Computed values

Q: What does WC give for RhPtAl2 (Fm-3m) (remark: doubtful: it includes the strain energy of another functional's geometry)?
A: The energy relative to the I4/mmm structure is 28.45 meV/atom.

Task: estimate the WC result for CaAl2Si2-type BaMg2As2 (P-3m1) (remark: doubtful: it includes the strain energy of another functional's geometry).
Answer: energy relative to the I4/mmm structure -33.35 meV/atom

Task: estimate the PET-OMAD-S (machine-learned potential) result for In (Cmcm) (remark: doubtful: it relaxed to a cell whose proportions differ from the given one's by over 8%).
Answer: energy relative to the I4/mmm structure 10.66 meV/atom

Q: What does MS-PBEl give for RbCuS (I4/mmm) (initial symmetry I-4m2)?
A: The energy relative to the I4/mmm structure is 0.00 meV/atom.